Relaxed structures from a DFT study of BCl3 adsorbed on bare α-Al2O3(1-102)

They can include metastable forms and reference structures, such as a clean host or a free molecule. Learned potentials proposed many of the starting structures, and made any amorphous part.

A slab (Al60BCl3O90), relaxed in r2SCAN+rVV10 with the first 50 atoms held:
154
Lattice="10.7983 0 0 0.6738 11.2722 0 0 0 30" pbc="T T F"
O 1.942 0.214 5
O 6.597 0.615 5
O 8.556 2.468 5
O 2.412 2.869 5
O 4.371 4.723 5
O 9.026 5.123 5
O 10.985 6.977 5
O 4.841 7.378 5
O 6.8 9.231 5
O 0.657 9.632 5
Al 8.32 0.701 5.405
Al 1.066 1.7 5.405
Al 4.136 2.955 5.405
Al 7.68 3.955 5.405
Al 10.749 5.21 5.405
Al 3.495 6.209 5.405
Al 6.565 7.464 5.405
Al 10.109 8.464 5.405
Al 2.38 9.719 5.405
Al 5.924 10.718 5.405
O 10.227 0.906 5.92
O 4.373 1.151 5.92
O 6.042 3.16 5.92
O 10.987 3.405 5.92
O 1.858 5.415 5.92
O 6.802 5.66 5.92
O 8.472 7.669 5.92
O 2.618 7.914 5.92
O 4.287 9.924 5.92
O 9.231 10.169 5.92
Al 2.884 0.315 6.686
Al 6.163 1.457 6.686
Al 9.498 2.569 6.686
Al 1.978 3.712 6.686
Al 5.314 4.824 6.686
Al 8.592 5.966 6.686
Al 1.129 7.078 6.686
Al 4.408 8.221 6.686
Al 7.743 9.333 6.686
Al 11.021 10.475 6.686
O 7.975 1.323 7.135
O 1.775 1.754 7.135
O 3.791 3.577 7.135
O 8.389 4.008 7.135
O 10.404 5.831 7.135
O 4.204 6.263 7.135
O 6.22 8.086 7.135
O 10.818 8.517 7.135
O 2.035 10.34 7.135
O 6.633 10.772 7.135
O 5.487 1.724 8.407
O 10.095 2.153 8.416
O 1.305 3.978 8.417
O 5.908 4.41 8.409
O 7.915 6.232 8.412
O 1.726 6.657 8.413
O 3.73 8.486 8.414
O 8.341 8.917 8.409
O 10.345 10.745 8.413
O 4.15 11.171 8.41
Al 8.595 0.93 8.805
Al 1.106 2.057 8.805
Al 4.413 3.181 8.799
Al 7.715 4.306 8.803
Al 11.023 5.432 8.806
Al 3.534 6.56 8.805
Al 6.838 7.691 8.804
Al 10.15 8.816 8.805
Al 2.65 9.946 8.805
Al 5.959 11.072 8.803
O 7.098 0.098 9.497
O 1.23 0.349 9.498
O 2.915 2.357 9.511
O 7.846 2.6 9.498
O 9.524 4.601 9.501
O 3.668 4.856 9.514
O 5.34 6.855 9.506
O 10.28 7.107 9.497
O 1.156 9.113 9.499
O 6.091 9.362 9.491
Al 3.039 0.641 10.193
Al 6.359 1.758 10.195
Al 9.65 2.894 10.202
Al 2.172 4.022 10.213
Al 5.466 5.158 10.205
Al 8.782 6.277 10.189
Al 1.287 7.407 10.193
Al 4.592 8.535 10.19
Al 7.901 9.664 10.184
Al 11.203 10.792 10.195
O 4.848 0.541 10.57
O 9.448 0.975 10.593
O 0.669 2.802 10.597
O 5.283 3.226 10.556
O 7.272 5.051 10.586
O 1.091 5.476 10.588
O 3.096 7.297 10.588
O 7.705 7.736 10.571
O 9.708 9.562 10.581
O 3.511 9.988 10.58
O 5.215 8.133 11.847
O 2.356 0.938 11.856
O 6.941 1.388 11.882
O 8.97 3.192 11.868
O 2.808 3.653 11.902
O 4.793 5.403 11.93
O 9.402 5.881 11.851
O 0.619 7.702 11.863
O 7.228 9.959 11.85
O 1.018 10.393 11.863
Al 4.631 3.473 12.244
Al 5.455 0.147 12.304
Al 8.732 1.244 12.329
Al 1.24 2.35 12.315
Al 7.865 4.623 12.308
Al 0.401 5.757 12.303
Al 3.691 6.876 12.318
Al 7.028 8.021 12.287
Al 10.303 9.148 12.309
Al 2.829 10.257 12.309
O 4.683 1.799 13.01
O 7.174 6.322 13.035
O 10.55 1.546 13.09
O 6.343 3.811 13.09
O 0.513 4.043 13.078
O 2.204 6.034 13.094
O 8.818 8.314 13.067
O 2.949 8.555 13.065
O 4.627 10.566 13.065
O 9.564 10.81 13.081
Al 3.082 0.987 13.592
Al 9.667 3.243 13.607
Al 2.327 4.241 13.615
Al 9.05 6.509 13.579
Al 1.321 7.761 13.6
Al 4.86 8.765 13.574
Al 7.931 10.006 13.588
Al 0.67 11.015 13.597
Al 6.564 2.001 13.733
Al 5.625 5.574 13.663
O 6.367 0.204 13.984
O 8.321 2.084 14.011
O 2.19 2.472 13.986
O 8.802 4.742 13.981
O 10.772 6.588 13.988
O 4.608 6.997 13.954
O 6.585 8.831 13.979
O 11.24 9.246 13.995
O 2.398 11.1 13.989
O 4.122 4.322 14.153
B 4.418 4.059 15.514
Cl 5.163 2.333 15.844
Cl 5.917 5.218 15.975
Cl 2.944 4.38 16.545

A slab (Al60BCl3O90), relaxed in r2SCAN+rVV10 with the first 50 atoms held:
154
Lattice="10.7983 0 0 0.6738 11.2722 0 0 0 30" pbc="T T F"
O 1.942 0.214 5
O 6.597 0.615 5
O 8.556 2.468 5
O 2.412 2.869 5
O 4.371 4.723 5
O 9.026 5.123 5
O 10.985 6.977 5
O 4.841 7.378 5
O 6.8 9.231 5
O 0.657 9.632 5
Al 8.32 0.701 5.405
Al 1.066 1.7 5.405
Al 4.136 2.955 5.405
Al 7.68 3.955 5.405
Al 10.749 5.21 5.405
Al 3.495 6.209 5.405
Al 6.565 7.464 5.405
Al 10.109 8.464 5.405
Al 2.38 9.719 5.405
Al 5.924 10.718 5.405
O 10.227 0.906 5.92
O 4.373 1.151 5.92
O 6.042 3.16 5.92
O 10.987 3.405 5.92
O 1.858 5.415 5.92
O 6.802 5.66 5.92
O 8.472 7.669 5.92
O 2.618 7.914 5.92
O 4.287 9.924 5.92
O 9.231 10.169 5.92
Al 2.884 0.315 6.686
Al 6.163 1.457 6.686
Al 9.498 2.569 6.686
Al 1.978 3.712 6.686
Al 5.314 4.824 6.686
Al 8.592 5.966 6.686
Al 1.129 7.078 6.686
Al 4.408 8.221 6.686
Al 7.743 9.333 6.686
Al 11.021 10.475 6.686
O 7.975 1.323 7.135
O 1.775 1.754 7.135
O 3.791 3.577 7.135
O 8.389 4.008 7.135
O 10.404 5.831 7.135
O 4.204 6.263 7.135
O 6.22 8.086 7.135
O 10.818 8.517 7.135
O 2.035 10.34 7.135
O 6.633 10.772 7.135
O 5.484 1.725 8.413
O 10.091 2.152 8.407
O 1.307 3.981 8.408
O 5.908 4.404 8.415
O 7.915 6.23 8.411
O 1.727 6.66 8.413
O 3.734 8.493 8.412
O 8.339 8.913 8.41
O 10.345 10.742 8.409
O 4.151 11.173 8.415
Al 8.592 0.925 8.803
Al 1.101 2.058 8.798
Al 4.407 3.182 8.805
Al 7.719 4.307 8.804
Al 11.024 5.433 8.803
Al 3.536 6.561 8.806
Al 6.84 7.687 8.803
Al 10.148 8.812 8.804
Al 2.654 9.95 8.804
Al 5.961 11.071 8.804
O 7.092 0.095 9.495
O 1.236 0.353 9.508
O 2.911 2.356 9.512
O 7.844 2.601 9.498
O 9.527 4.602 9.496
O 3.662 4.852 9.508
O 5.343 6.856 9.495
O 10.278 7.104 9.497
O 1.158 9.115 9.493
O 6.093 9.363 9.497
Al 3.037 0.649 10.207
Al 6.349 1.768 10.191
Al 9.641 2.897 10.194
Al 2.174 4.023 10.204
Al 5.48 5.148 10.194
Al 8.781 6.269 10.196
Al 1.285 7.408 10.189
Al 4.599 8.535 10.187
Al 7.9 9.659 10.188
Al 11.206 10.786 10.188
O 4.846 0.541 10.586
O 9.452 0.968 10.569
O 0.66 2.808 10.555
O 5.263 3.219 10.587
O 7.287 5.041 10.587
O 1.093 5.473 10.585
O 3.098 7.315 10.575
O 7.704 7.728 10.581
O 9.708 9.56 10.577
O 3.517 9.997 10.589
O 4.799 5.449 11.848
O 0.612 7.709 11.85
O 2.379 0.975 11.897
O 6.961 1.368 11.857
O 9.012 3.179 11.88
O 2.749 3.595 11.928
O 9.403 5.867 11.861
O 5.218 8.134 11.856
O 7.235 9.95 11.857
O 1.03 10.384 11.852
Al 1.224 2.4 12.242
Al 5.465 0.117 12.298
Al 8.791 1.258 12.304
Al 4.586 3.483 12.316
Al 7.909 4.599 12.322
Al 0.405 5.733 12.305
Al 3.708 6.897 12.292
Al 7.035 7.991 12.31
Al 10.302 9.142 12.304
Al 2.824 10.235 12.305
O 10.596 1.522 13.008
O 2.207 6.09 13.036
O 4.7 1.78 13.091
O 6.399 3.783 13.066
O 0.566 4.016 13.087
O 7.158 6.287 13.074
O 8.819 8.3 13.073
O 2.97 8.553 13.074
O 4.64 10.549 13.069
O 9.578 10.808 13.067
Al 3.136 0.899 13.612
Al 6.623 1.984 13.593
Al 5.527 5.49 13.574
Al 9.056 6.489 13.596
Al 1.324 7.759 13.577
Al 4.875 8.743 13.594
Al 7.945 10.007 13.59
Al 0.674 11.013 13.588
Al 9.729 3.208 13.73
Al 2.434 4.383 13.66
O 6.382 0.215 13.985
O 8.34 2.053 13.985
O 4.182 4.315 13.952
O 8.831 4.722 14.004
O 10.785 6.58 13.977
O 4.639 6.974 13.982
O 6.596 8.835 13.991
O 11.248 9.242 13.985
O 2.405 11.086 13.982
O 2.213 2.442 14.149
B 1.829 2.544 15.51
Cl 10.777 2.218 15.839
Cl 1.976 4.431 15.974
Cl 2.908 1.487 16.542
